Calculated properties

Formula & Case & Functional & Shortest bond from adsorbate Si to surface Si [Å] & Si-H bond length within the adsorbate [Å] \\
\hline
SiH3 adsorbed on a Ni/Si-terminated NiSi(111) slab already carrying 1.3 iPr-amd per nm² & 1.54 nm² cell, iPr-amd: N,N'-diisopropylacetamidinate & rev-vdW-DF2 & 2.34 & 1.50 \\